Q: What does r2SCAN meta-GGA give for lead aluminate (space group P1)?
A: The formation enthalpy is -2.7 eV atom⁻¹.

Q: What does r2SCAN meta-GGA give for Pd5S2 (space group C2/c)?
A: The formation enthalpy is -0.2 eV atom⁻¹.

Q: What does r2SCAN+U give for Ni23RuO24 (space group C2/m)?
A: The formation enthalpy is -1.2 eV atom⁻¹.

Task: estimate the r2SCAN meta-GGA result for CsY2AsS2 (space group P-3m1).
Answer: formation enthalpy -2.0 eV atom⁻¹

Q: What does r2SCAN+U give for Y18MnMo5O36 (space group P-3)?
A: The formation enthalpy is -3.5 eV atom⁻¹.

Q: What does r2SCANh give for Ag15InGaP15N32 (space group I-4)?
A: The formation enthalpy is -0.2 eV atom⁻¹.

Q: What does DFT (PBEsol) give for Ta12Ag6N5 (space group C2/m)?
A: The formation enthalpy is -0.6 eV atom⁻¹.

Q: What does r2SCAN meta-GGA give for Hf4Sn2N3 (space group P-6m2)?
A: The formation enthalpy is -1.2 eV atom⁻¹.

Q: What does r2SCAN meta-GGA give for Zr4W3Re5 (space group Amm2)?
A: The formation enthalpy is -0.3 eV atom⁻¹.

Q: What does r2SCAN meta-GGA give for K2HgSiO4 (space group I-4)?
A: The formation enthalpy is -2.0 eV atom⁻¹.

Q: What does r2SCAN meta-GGA give for GdZr6VO16 (space group P1)?
A: The formation enthalpy is -3.5 eV atom⁻¹.

Task: estimate the r2SCAN meta-GGA result for HfCu6Al6 (space group Immm).
Answer: formation enthalpy -0.3 eV atom⁻¹